Within GW (G0W0@r2SCAN), GaAlPAs [Pmm2] (-2% biaxial strain in the (001) plane) is found to have a calculated band gap E_g of 1.78 eV. Within PBE0@PBE, Cd3SSe2 [P3m1] (+1.2% uniaxial strain along [0001]) is found to have a calculated band gap E_g of 2.13 eV. LiTaSe3 (lithium tantalum selenide) [R3c, no. 161] was studied in HSE, where its calculated band gap E_g equals 1.38 eV. Zr2Ti2Si3GeTe4 [C2] was studied in HSE, where its calculated band gap E_g equals 0.00 eV. LaCN2F [Cmcm, no. 63] was studied in HSE, where its calculated band gap E_g equals 3.89 eV. Sr3MoO6 (strontium molybdenum oxide) [C2/m, no. 12] was studied in HSEsol, where its calculated band gap E_g equals 3.52 eV. Within r2SCAN0, 2H-CuGaO2 [P63/mmc, no. 194] is found to have a calculated band gap E_g of 3.44 eV. When CuGaO2 (phase not stated) is measured, the optical gap is 3.6 eV (direct absorption edge, at F and L points). ScCoBC [Pmc21, no. 26] was studied in r²SCAN, where its calculated band gap E_g equals 0.00 eV. OsTe2Br12 [C2/m, no. 12] was studied in HSE12s, where its calculated band gap E_g equals 1.32 eV. Sn2Sb2O7 [C2/m] was studied in HSE, where its calculated band gap E_g equals 0.00 eV. BaCaSn2O6 [Amm2] was studied in mBJ, where its calculated band gap E_g equals 2.61 eV. Within HSE03+SOC, SrCaPd2Al4Si2 [C2] (+1.2% biaxial strain in the (100) plane) is found to have a calculated band gap E_g of 0.00 eV.